{"compound": "hexagonal BaAg₂", "space_group": "#191", "method": "r2SCAN", "absorption of a small sphere in water (400 to 700 nm) [μm²/μm³]": 35, "absorption of a small sphere in water (700 to 1350 nm) [μm²/μm³]": 7.7}
{"compound": "filled skutterudite SrFe₄P₁₂", "method": "r2SCAN", "absorption of a small sphere in water (400 to 700 nm) [μm²/μm³]": 3.6, "absorption of a small sphere in water (700 to 1350 nm) [μm²/μm³]": 2.2}
{"compound": "Ba3Te2", "space_group": "R-3m", "method": "r2SCAN+rVV10", "absorption of a small sphere in water (400 to 700 nm) [μm²/μm³]": 5.0, "absorption of a small sphere in water (700 to 1350 nm) [μm²/μm³]": 6.8}
{"compound": "hexagonal La₃RhGa₃Sn₂", "space_group": "#189", "method": "r2SCAN", "absorption of a small sphere in water (400 to 700 nm) [μm²/μm³]": 12, "absorption of a small sphere in water (700 to 1350 nm) [μm²/μm³]": 4.4}